Q: What does r2SCAN on HSE06 geometries give for substitutional Ge on the Al site neighboring substitutional Li on the Al site in wurtzite AlN in P6₃mc (charge +1, spin 1, about C1 symmetry, nucleus: Al with 4 N at 1.87 to 1.90 Å, 4.62 Å from the atom with the most spin) (remark: the ground state is unsure; the isotropic part lacks core polarization)?
A: The ²⁷Al isotropic hyperfine coupling constant is -12.3 MHz and the axial part b of the aluminum-27 hyperfine interaction (A∥ = A_iso + 2b) is 0.38 MHz.

Q: What does PBEsol on HSE06 geometries give for substitutional N on the O site neighboring an Al vacancy in theta-Al₂O₃ in C2/m (charge -3, spin 1/2, on the Al site with 4 O at a mean 1.77 Å and the O site with 3 Al at a mean 1.83 Å, about Cs symmetry, nucleus: Al with 4 O at 1.76 to 1.83 Å, 2.47 Å from the atom with the most spin, mean of 2 alike) (remark: the isotropic part lacks core polarization)?
A: The ²⁷Al isotropic hyperfine coupling constant is -6.16 MHz and the axial part b of the aluminum-27 hyperfine interaction (A∥ = A_iso + 2b) is 0.61 MHz.